Compound	Space group	System	Theory	Remark	Surface energy σ [J/m²]
Ca2CrN3	#2	(100) face, 9.4 Å thick film	HSE06 hybrid DFT	-	1.09
LaBi2Sb2	Cmcm	(100) surface, 4.5 Å film	PET-OMat-S (machine-learned potential)	-	0.45
Hf6Zr2N	#225	(111) face, 5.1 Å thick film	optB88-vdW	doubtful: it includes the strain energy of another functional's geometry	1.86
Sc4ZrNi5	P4/mmm	(101) surface, 9.2 Å film	HSE12s	doubtful: it includes the strain energy of another functional's geometry	1.78
Sc3Pt2Ga3	#189	(10-10) face, 18.3 Å thick film	r2SCAN meta-GGA	-	1.65
CrB-type HfAl	-	(110) face, 9.3 Å thick film	PET-OMat-S (machine-learned potential)	-	1.94
MgPd2Zn	#123	(110) face, 6.2 Å thick film	vdW-DF3-opt1	doubtful: it includes the strain energy of another functional's geometry	1.44
SrIr2Si2	I4/mmm	(100) surface, 12.3 Å film	DFT (PBEsol)	-	1.84
SrNiF6	#166	(11-20) face, 10.7 Å thick film	LDA+U	doubtful: it includes the strain energy of another functional's geometry	0.35
ZrPdGe	P21/m	(010) surface, 3.9 Å film	DFT (PBEsol)	-	2.01
RuNiCuAl2	I4mm	(100) surface, 8.9 Å film	DFT-LDA	doubtful: it includes the strain energy of another functional's geometry	2.62
Fr2KAlCl6	#225	(110) face, 11.2 Å thick film	DFT (PBEsol)	-	0.21
Ag2InGaSe2Te2	#5	(100) face, 15.6 Å thick film	HSE06 hybrid DFT	-	0.51
TiW8	#139	(100) face, 9.5 Å thick film	DFT (PBEsol)	-	4.46
Nb2RhAl3	#194	(10-10) face, 13.5 Å thick film	r2SCAN+SOC	-	1.99
NiGe	P6/mmm	(10-10) surface, 10.0 Å film	DFT-LDA	doubtful: it includes the strain energy of another functional's geometry	1.69
Ti3GaN	#127	(100) face, 11.3 Å thick film	r2SCAN+SOC	doubtful: it includes the strain energy of another functional's geometry	2.22
Ta4Ru	I4/m	(110) surface, 10.2 Å film	PET-OMAD-S (machine-learned potential)	-	3.14
Lu4Hf3O12	P-1	(010) surface, 12.1 Å film	HSE06 hybrid DFT	-	1.33
Mg4ZnGa	P4/mmm	(110) surface, 9.2 Å film	PET-OMat-S (machine-learned potential)	-	0.59
Nb2O3 (diniobium trioxide)	#148	(10-11) face, 12.5 Å thick film	r2SCAN meta-GGA	-	0.93
YAlO3 (yttrium monoaluminate)	#26	(010) face, 11.3 Å thick film	SevenNet-l3i5 (machine-learned potential)	-	1.20
Sc2NbZn	#123	(110) face, 4.3 Å thick film	r2SCAN meta-GGA	-	1.30
Rh3Pd	#123	(110) face, 3.8 Å thick film	r2SCAN+SOC	doubtful: it includes the strain energy of another functional's geometry	2.39
Mg2Cd3Se3Te2	#160	(11-20) face, 4.4 Å thick film	r2SCAN meta-GGA	-	0.30
Hf2ZrCoCu2Al3	#38	(010) face, 16.7 Å thick film	HSE12s	doubtful: it includes the strain energy of another functional's geometry	2.02
TiTaW	#156	(11-20) face, 4.5 Å thick film	HSE06 hybrid DFT	doubtful: it includes the strain energy of another functional's geometry	2.73
Mg5Y	P4/mmm	(101) surface, 16.7 Å film	PET-MAD-S 1.6 (machine-learned potential)	-	0.91
SrSn5Te6	C2/m	(010) surface, 13.5 Å film	r2SCAN meta-GGA	-	0.26
Cs2Te3	#36	(110) face, 20.6 Å thick film	PET-OMat-S (machine-learned potential)	-	0.09
HfNb2Si2	#127	(100) face, 10.2 Å thick film	PET-OMat-S (machine-learned potential)	-	2.40
M-type gadolinium orthotantalate	#15	(110) face, 4.8 Å thick film	HSEsol	doubtful: it includes the strain energy of another functional's geometry	1.17